DFT results

InScY4Sb6 in Cm was studied in DFT-r2SCAN, where its mean bond length between the Sc site and its 4 nearest neighbours equals 2.902 Å.
Within DFT-HSE06, AgZnScSe3 in Cm is found to have a mean bond length between the Sc site and its 4 nearest neighbours of 2.573 Å.